Compound, Case, Functional, Remark, Result
HCl adsorbed on amorphous SiO2 with 4.1 F per nm², "molecular adsorption, coverage 0.69 nm⁻²", RPA+rSE@PBEsol//r2SCAN+rVV10, "not checked against measurements; one small patch, and a learned potential made the glass; the surface is metastable, as it has a lower form", adsorption energy (negative if bound) -0.25 eV
atomic F on OH/H2O-covered GaN(0001) (OH on 75% and H2O on 25% of top Ga atoms), 0.95 adsorbates per nm², rev-vdW-DF2//r2SCAN+rVV10, "not checked against measurements; the slab has an unscreened polarization field; the surface is metastable, as it has a lower form; a bond of the surface opens", adsorption energy (negative if bound) -1.98 eV; E_ads (vs. ½ F2) -0.80 eV
"Ta(NMe2)5 adsorbed on Si(100)-(2×1), with one H on each dimer atom", "molecular adsorption, coverage 0.85 nm⁻²", HSE06-D3//r2SCAN+rVV10, not checked against measurements, adsorption energy (negative if bound) -0.95 eV
SiCl2 adsorbed on Mo(110) precovered with 14.3 Si per nm², 1.12 nm² cell, r2SCAN+rVV10//rev-vdW-DF2, "the same calculation in rev-vdW-DF2 missed its lab check on clean surfaces; the surface itself rearranges; the layer rearranges into a higher form than its reference, and a lower one may exist", adsorption energy E_ads (negative = bound) -2.20 eV; ΔE_ads relative to the clean surface (positive = weaker adsorption) 1.27 eV
"PCl3-adsorbed hydroxylated α-Al2O3 (0001) surface, 15.3 bridging OH groups/nm²", "molecular adsorption, coverage 0.73 nm⁻²", rev-vdW-DF2//r2SCAN+rVV10, "not checked against measurements; at best metastable, as a reacted form is lower in r2SCAN+rVV10", adsorption energy (negative if bound) -0.55 eV
"SiH3(NMe2) adsorbed on Ru(0001), with a full layer of H in fcc hollows", "molecular adsorption, coverage 0.99 nm⁻²", vdW-DF2, not checked against measurements, adsorption energy (negative if bound) 0.68 eV
NH3 adsorbed on β-Si3N4(0001) with 6.0 F and 6.0 NH per nm², "coverage 0.67 per nm², intact", HSE06-D3//r2SCAN+rVV10, not checked against measurements, adsorption energy (negative if bound) -0.42 eV
TiI4/fluorinated m-HfO2(-111) (18.3 F nm⁻²), "molecular adsorption, coverage 0.76 nm⁻²", RPBE-D3//r2SCAN+rVV10, "not checked against measurements; the surface is metastable, as it has a lower form; a bond of the surface opens", adsorption energy (negative if bound) -0.50 eV
Si(CH3)3(OCH(CH2N(CH3)2)(CH3)) adsorbed on Ni(111), -, optB88-vdW//rev-vdW-DF2, the same calculation in rev-vdW-DF2 missed its lab check, "adsorption energy E_ads (negative = bound) -1.66 eV; ΔE_f (references: CH4(g), NH3(g), H2O(g), SiH4(g), H2(g)) 2.64 eV"
MoO2Cl2 adsorbed on amorphous InGaZnO4 with 6.9 OH per nm², "coverage 0.86 per nm², intact", ωB97M-V//r2SCAN+rVV10, "not checked against measurements; partly dissociated, with a bond stretched by over 18%; one small patch, and a learned potential made the glass; the surface is metastable, as it has a lower form; at best metastable, as a reacted form is lower in r2SCAN+rVV10; a bond of the surface opens", adsorption energy (negative if bound) -1.79 eV